Simulation summary

Q: What does PBEsol give for antipolar orthorhombic (Pbca) Hf₀.₅Zr₀.₅O₂ doped with 3.12 cat.% Mg, charge-compensated by oxygen vacancies on 1.56% of the O sites (coherent with the (001) plane of the polar phase at +2% biaxial strain, in its own most stable orientation, one SQS supercell (Zr₁₆Hf₁₅MgO₆₃)) (remark: not checked against measurements)?
A: The energy relative to the polar o-phase (Pca2_1) film is -20.8 meV per formula unit.

Task: estimate the HSE06 on r2SCAN+rVV10 geometries result for antipolar orthorhombic (Pbca) ZrO₂ doped with 6.25 cat.% Ge (coherent with the (111) plane of the polar phase at -2% biaxial strain, in its own most stable orientation, one SQS supercell (Zr₃₀Ge₂O₆₄)) (remark: not checked against measurements).
Answer: energy relative to the polar o-phase (Pca2_1) film 7.9 meV per formula unit

Task: estimate the LDA result for antipolar orthorhombic (Pbca) HfO2 with Ce on 6.25% of the cation sites (clamped to the polar phase's (111) plane at +3% biaxial strain, in its own lowest orientation, one quasi-random Hf30Ce2O64 cell) (remark: not checked against measurements).
Answer: energy relative to the polar o-phase (Pca2_1) film -7.0 meV per formula unit

Task: estimate the LDA result for ZrO₂ (polar orthorhombic Pca2₁) doped with Sr on 3.12% of the cation sublattice and charge-balanced by vacancies on 1.56% of O sites (coherent with the (111) plane of the polar phase at +3% biaxial strain, in its own most stable orientation, one SQS supercell (Zr₃₁SrO₆₃)) (remark: not checked against measurements).
Answer: energy relative to the polar o-phase (Pca2_1) film 0.0 meV per formula unit

Task: estimate the LDA result for antipolar orthorhombic (Pbca) HfO₂ doped with 6.25 cat.% Al, charge-compensated by oxygen vacancies on 1.56% of the O sites (coherent with the (001) plane of the polar phase at +1% biaxial strain, in its own most stable orientation, one SQS supercell (Hf₃₀Al₂O₆₃)) (remark: not checked against measurements).
Answer: energy relative to the polar o-phase (Pca2_1) film -3.0 meV per formula unit

Q: What does r2SCAN give for Hf₀.₅Zr₀.₅O₂ (polar orthorhombic Pca2₁) doped with La on 6.25% of the cation sublattice and charge-balanced by vacancies on 1.56% of O sites (coherent with the (001) plane of the polar phase at -3% biaxial strain, in its own most stable orientation, one SQS supercell (Hf₁₅Zr₁₅La₂O₆₃)) (remark: not checked against measurements)?
A: The energy relative to the polar o-phase (Pca2_1) film is -54.7 meV per formula unit.

Task: estimate the r2SCAN result for Hf₀.₅Zr₀.₅O₂ (polar orthorhombic Pca2₁) doped with Gd on 6.25% of the cation sublattice and charge-balanced by vacancies on 1.56% of O sites (coherent with the (001) plane of the polar phase at 0% biaxial strain, in its own most stable orientation, one SQS supercell (Hf₁₅Zr₁₅Gd₂O₆₃)) (remark: not checked against measurements).
Answer: energy relative to the polar o-phase (Pca2_1) film 0.0 meV per formula unit

Q: What does HSE06 on r2SCAN+rVV10 geometries give for charge-compensated Y-doped tetragonal Hf₀.₅Zr₀.₅O₂ (P42/nmc) with Y on 6.25% of cation sites and vacancies on 1.56% of O sites (coherent with the (111) plane of the polar phase at +1% biaxial strain, in its own most stable orientation, one SQS supercell (Hf₁₅Zr₁₅Y₂O₆₃)) (remark: the same calculation in r2SCAN+rVV10 missed its lab check; the tetragonal cell is distorted, and is tetragonal only on average)?
A: The energy relative to the polar o-phase (Pca2_1) film is 17.5 meV per formula unit.

Q: What does PBEsol give for antipolar orthorhombic (Pbca) Hf₀.₅Zr₀.₅O₂ doped with 6.25 cat.% Ga, charge-compensated by oxygen vacancies on 1.56% of the O sites (coherent with the (111) plane of the polar phase at +2% biaxial strain, in its own most stable orientation, one SQS supercell (Hf₁₅Zr₁₅Ga₂O₆₃)) (remark: not checked against measurements)?
A: The energy relative to the polar o-phase (Pca2_1) film is 4.9 meV per formula unit.

Task: estimate the r2SCAN+rVV10 result for antipolar o-HfO₂ (Pbca) (in-plane lattice fixed to the polar phase's (011) plane at +1% biaxial strain, most stable orientation of this phase) (remark: not checked against measurements).
Answer: energy relative to the polar o-phase (Pca2_1) film -14.3 meV per formula unit

Task: estimate the HSE06 on r2SCAN+rVV10 geometries result for antipolar orthorhombic (Pbca) Hf₀.₅Zr₀.₅O₂ doped with 6.25 cat.% Sc, charge-compensated by oxygen vacancies on 1.56% of the O sites (coherent with the (001) plane of the polar phase at -3% biaxial strain, in its own most stable orientation, one SQS supercell (Hf₁₅Zr₁₅Sc₂O₆₃)) (remark: not checked against measurements).
Answer: energy relative to the polar o-phase (Pca2_1) film -83.7 meV per formula unit

Q: What does r2SCAN give for antipolar orthorhombic (Pbca) HfO₂ doped with 3.12 cat.% Ca, charge-compensated by oxygen vacancies on 1.56% of the O sites (coherent with the (001) plane of the polar phase at -3% biaxial strain, in its own most stable orientation, one SQS supercell (Hf₃₁CaO₆₃)) (remark: not checked against measurements)?
A: The energy relative to the polar o-phase (Pca2_1) film is -87.3 meV per formula unit.

Task: estimate the LDA result for antipolar orthorhombic (Pbca) HfO₂ doped with 6.25 cat.% Si (coherent with the (111) plane of the polar phase at +1% biaxial strain, in its own most stable orientation, one SQS supercell (Hf₃₀Si₂O₆₄)) (remark: not checked against measurements).
Answer: energy relative to the polar o-phase (Pca2_1) film 21.0 meV per formula unit

Task: estimate the HSE06 on r2SCAN+rVV10 geometries result for m-phase ZrO₂ (P21/c) with a titanium content of 6.25% of all cations (coherent with the (001) plane of the polar phase at +1% biaxial strain, in its own most stable orientation, one SQS supercell (Zr₃₀Ti₂O₆₄)) (remark: not checked against measurements).
Answer: energy relative to the polar o-phase (Pca2_1) film -49.2 meV per formula unit

Q: What does PBEsol give for monoclinic HfO₂, space group P21/c, doped with magnesium (3.12% of cation sites) and containing 1.56% compensating oxygen vacancies (coherent with the (111) plane of the polar phase at 0% biaxial strain, in its own most stable orientation, one SQS supercell (Hf₃₁MgO₆₃)) (remark: not checked against measurements; the monoclinic phase is strongly distorted)?
A: The energy relative to the polar o-phase (Pca2_1) film is 34.2 meV per formula unit.

Q: What does LDA give for polar orthorhombic (Pca21) Hf₀.₅Zr₀.₅O₂ with Ce on 6.25% of the cation sites (coherent with the (001) plane of the polar phase at -1% biaxial strain, in its own most stable orientation, one SQS supercell (Hf₁₅Zr₁₅Ce₂O₆₄)) (remark: not checked against measurements)?
A: The energy relative to the polar o-phase (Pca2_1) film is 0.0 meV per formula unit.